{"compound": "Mn2FePd6Cu", "space_group": "I-4m2", "system": "transition: Néel", "method": "PBE force theorem, Monte Carlo", "T_N (magnetic force theorem) [K]": 427}
{"compound": "K2MgSbI", "space_group": "P4/nmm", "method": "optB86b-vdW", "E_form [eV per atom]": -1.0}
{"compound": "NdHo3S6", "space_group": "P21/m", "method": "r²SCAN", "E_form [eV per atom]": -2.4}
{"compound": "ThOsI", "space_group": "P4/nmm", "method": "r2SCAN+rVV10", "V/N [Å³ per atom]": 29}